First-principles data

defect chalcopyrite mercury gallium selenide in I-4, #82 by r2SCAN+rVV10 → me* (DOS) 0.15 mₑ, electron effective density of states (Nc) at 300 K 1.4e+18 cm⁻³, energy separation between the two lowest conduction bands 1.53 eV, effective mass of holes 0.70 mₑ, valence band DOS mass 1.3 mₑ, valence-band effective DOS at 300 K 3.9e+19 cm⁻³
BaAu(HF2)F4 in P-1 by r²SCAN → electron effective mass m* 4.90 mₑ
O4 Pd2 Po1 in I4_1/a, #88 by r²SCAN → mean Bader effective charge QB of Pd 0.88 e, mean Bader effective charge QB of Po 2.40 e, mean Bader effective charge QB of O -1.04 e
As1 Ba2 N1 Ni1 in P4/mmm, #123 by r²SCAN → reflectance trough wavelength 410 nm, dip reflectance 27 %
Au1 Cu1 Ga2 Se4 in I-42m, #121 by r²SCAN → opaque-surface solar absorptance α_sol 71 %, luminous transmittance of a 10 nm thick film 61 %, hyperbolic bandwidth 0.00 eV, mean interband ε″ (800–2500 nm) 3.6
Ca2Pd4AgGa3 in P-4m2 by r²SCAN (remark: metallic, and in good metals electrons carry most of the heat) → B/G 4.29, speed of longitudinal sound waves 4.14 km/s, shear-wave speed cs 1.75 km/s, average speed of sound 1.98 km/s, θD 221 K, κph,min 0.60 W/(m K)
Ag3 Ca1 Mg2 in P4/mmm, #123 by r²SCAN → ε′(633 nm) -19, ε2 at 633 nm 10
Ce1 Rb1 Se3 Sn1 in P2_1/m, #11 by r2SCAN+rVV10 → electron effective mass along b 0.17 mₑ, electron effective mass me* along the a direction 1.1 mₑ, conduction-band effective mass normal to the (001) plane 3.4 mₑ
ScInMo2O8 in P-3m1 by r2SCAN+U → minimum molybdenum–oxygen bond distance d_min 1.72 Å, minimum scandium–oxygen bond distance d_min 2.09 Å, minimum indium–oxygen bond distance d_min 2.91 Å
C16H15N3O6 in P1, #1 by r2SCAN+rVV10 → N 2p orbital occupancy per atom 2.9, N 2p-band center vs. VBM (occupied states) -6.23 eV
CuC6O4N8H4 in P-1, #2 by HSE → calculated smallest direct band-gap energy Eg,dir 3.94 eV
C2H8CdN4O8Re2S2 in P21/c by r2SCAN+rVV10 → O 2p orbital occupancy per atom 4.7, O 2p-band center vs. VBM (occupied states) -3.55 eV, N 2p orbital occupancy per atom 4.0, N 2p-band center vs. VBM (occupied states) -5.78 eV, H 1s orbital occupancy per atom 0.5, H 1s-band center vs. VBM (occupied states) -8.04 eV
C16H14BrNO2 in P2_1, #4 by r2SCAN+rVV10 → calculated smallest direct band-gap energy Eg,dir 3.91 eV
Cu1 Mg8 Rh2 in C2/m, #12 by r²SCAN → spectral reflectance R(λ) at 450 nm 62 %, spectral reflectance R(λ) at 550 nm 63 %, spectral reflectance R(λ) at 633 nm 60 %, spectral reflectance R(λ) at 650 nm 60 %
Cl1 Np1 O8 P2 in C2/m, #12 by r²SCAN → formation energy per atom -2.25 eV per atom
Y3AlTiS7 in P63 by r²SCAN → minimum aluminum–sulfur bond distance d_min 2.24 Å, minimum titanium–sulfur bond distance d_min 2.51 Å, minimum yttrium–sulfur bond distance d_min 2.76 Å